optB86b-vdW on r²SCAN geometries gives vacancy-assisted Ta migration in ScAl3 in No. 221 (on Al's site, paired with a vacancy of Al) (remark: not checked against measurements; sensitive to the numerical settings; activation energies built on it missed their lab check) a migration barrier (in all three dimensions) of 1.42 eV and a top of the highest hop in which the guest moves (above the lowest guest-vacancy pair) of 1.42 eV.
PBEsol on r²SCAN geometries gives vacancy-assisted Li migration in TaSi2 in No. 180 (on Si's site, paired with a vacancy of Si) (remark: not checked against measurements; a lower, disordered structure isn't counted; activation energies built on it missed their lab check) a migration barrier (along [001]) of 0.70 eV, a upper bound on the migration barrier (in all three dimensions) of 1.33 eV and a top of the highest hop in which the guest moves (above the lowest guest-vacancy pair) of 0.27 eV.
PBEsol on r²SCAN geometries predicts that vacancy-assisted Cu migration in W2C in No. 162 (on W's site, paired with a vacancy of W) (remark: not checked against measurements; activation energies built on it missed their lab check) has a migration barrier (along [001]) of 2.78 eV, a upper bound on the migration barrier (in all three dimensions) of 3.06 eV and a top of the highest hop in which the guest moves (above the lowest guest-vacancy pair) of 2.70 eV.
DFT (PBEsol) predicts that Ca_i diffusion in monoclinic HfO2 in No. 14 (path: the lowest for long-range travel within one plane, charge +2) (remark: not checked against measurements) has a migration barrier of 2.27 eV.